First-principles data

Within DFT-r2SCAN, the (001) surface of CaFePN [P4/nmm] (top layer CaN, then P) is found to have a direction-averaged surface stress (tensile positive) of 1.9 N/m. The (100) surface of TmAl2 [Fd-3m] (ending in half a plane of Al over Tm) was studied in DFT-r2SCAN, where its direction-averaged surface stress (tensile positive) equals 1.7 N/m. The (110) surface of ScCo3C [Pm-3m] (top layer half a layer of Co, then ScCoC) was studied in DFT-r2SCAN, where its direction-averaged surface stress (tensile positive) equals 2.5 N/m. The (100) surface of Y2PtSn [P2_1/m] (top layer Y, then Y and PtSn) was studied in DFT-r2SCAN, where its direction-averaged surface stress (tensile positive) equals 1.1 N/m. Within DFT-r2SCAN, the (11-20) surface of LaAgZnAs2 [P3m1] (top layer LaAgZnAs2, then LaAgZnAs2) is found to have a direction-averaged surface stress (tensile positive) of 0.6 N/m. The (10-11) surface of CaNiAl9 [P6_3/mmc] (top layer Al, then Al and 4 Al) was studied in DFT-r2SCAN, where its direction-averaged surface stress (tensile positive) equals 1.6 N/m. The (001) surface of Mg2Rh [I4/mmm] (ending in Mg over Rh) was studied in DFT-r2SCAN, where its direction-averaged surface stress (tensile positive) equals 1.3 N/m. Within r2SCAN+rVV10, the (11-1) surface of Zr5Te8 [C2/m] (ending in 2 Te over Zr2Te2) is found to have a direction-averaged surface stress (tensile positive) of 0.5 N/m. The (110) surface of L12 hafnium trialuminide (top layer half a layer of HfAl, then 2 Al) was studied in DFT-r2SCAN, where its direction-averaged surface stress (tensile positive) equals 2.3 N/m. Within r2SCAN+rVV10, the (110) surface of Ca5Sb2As2 [Cmce] (top layer half a layer of Ca, then Ca and Sb) is found to have a direction-averaged surface stress (tensile positive) of 1.0 N/m. The (001) surface of MAB phase manganese aluminum boride (top layer half a layer of Mn, then AlB2) was studied in DFT-r2SCAN, where its direction-averaged surface stress (tensile positive) equals 0.6 N/m. Within DFT-r2SCAN, the (100) surface of Cu2GaF6 [Pnnm] (top layer 2 F, then F) is found to have a direction-averaged surface stress (tensile positive) of 0.6 N/m. Within DFT-r2SCAN, the (10-10) surface of π-phase Mg3FeAl9Si5 (top layer Mg, then Al) is found to have a direction-averaged surface stress (tensile positive) of 0.9 N/m. Within DFT-r2SCAN, the (100) surface of tetragonal Nb5Ge3 (top layer Nb, then Ge) is found to have a direction-averaged surface stress (tensile positive) of 2.5 N/m. The (0001) surface of SrNi3Ge2 [P6_3/mmc] (top layer half a layer of Sr, then Ge) was studied in DFT-r2SCAN, where its direction-averaged surface stress (tensile positive) equals 0.9 N/m. The (110) surface of LuZrSb [I4/mmm] (top layer half a layer of Zr, then LuSb) was studied in DFT-r2SCAN, where its direction-averaged surface stress (tensile positive) equals 1.2 N/m.